DFT results

At the DFT-r2SCAN level, a Ga atom (bonded to 4 O; to 5 O without the defect; 2.39 Å from the defect) at an O vacancy (charge 0; the missing O was bonded to 2 In, 1 Ga and 1 Zn; nearest metals In at 2.1 Å, Zn at 2.2 Å, In at 2.3 Å, Ga at 2.4 Å and Zn at 3.3 Å) in glassy InGaZnO₄ (remark: not checked against measurements; a learned potential made the glass; with the core hole its sign may differ) shows an initial-state ΔBE(Ga 1s) vs. the Ga mean in the defect-free film of 0.90 eV and an initial-state Ga 1s core-level binding energy shift relative to the same atom in the defect-free structure of 0.49 eV.